Crystal; Space group; Case; Theory; Remark; Result
Al4As3Sb; Pmm2; using the Ga4As3Sb cell parameters; DFT-PBEsol; doubtful; hole effective mass (harmonic mean over directions) 0.356 m_0
GaAl2P2Sb; Imm2; -; DFT-PBEsol; -; "hole effective mass (harmonic mean over directions) 0.233 m_0; shear modulus (VRH average) 39.50 GPa; Hill Young's modulus E_H 100.3 GPa"
MgZn2O3; Cmc21; -3% (001) biaxial strain; DFT (LDA); -; hole effective mass (harmonic mean over directions) 0.780 m_0
YInGa2O6; P-3m1; +3% biaxial (0001) strain at constant perpendicular cell length; LAK; -; hole effective mass (harmonic mean over directions) 2.041 m_0